a-SiC:H with 42 at.% H (modeled as Si₄₀C₄₄H₆₀), reaction Si-C + HCl → Si-Cl + H-C of one molecule with one Si-C bond, at one 1.89 Å bond picked for a low product, with the attacked Si bonded to 4 C, and the leaving C to 1 H and 3 Si at angles of 84°, 113° and 116° to the bond, in the product by r²SCAN+rVV10 (remark: the glass is a bond-switching model) => internuclear distance r between the attacked silicon and the leaving carbon 3.43 Å, distance of the molecule's chlorine atom from the attacked silicon atom 2.11 Å, interatomic distance between the reacting molecule's Cl and the migrating H 2.53 Å, leaving C–transferred H separation 1.09 Å
amorphous SiBCN (hydrogen content 8 at.%, cell composition Si₂₈B₂₄N₅₄C₈H₁₀), reaction Si-C + CH3OH → Si-OCH3 + H-C of one molecule with one Si-C bond, post-reaction structure, single representative site, starting from Si-C length 1.9 Å, attacked Si coordination 3 N + 1 C, leaving C coordination 2 B + 2 Si, angles at C of 99, 107 and 119 deg to the bond by r²SCAN+rVV10 (remark: the glass is a bond-switching model) => internuclear distance r between the attacked silicon and the leaving carbon 3.58 Å, distance of the molecule's oxygen atom from the attacked silicon atom 1.65 Å, interatomic distance between the reacting molecule's O and the migrating H 3.65 Å, leaving C–transferred H separation 1.11 Å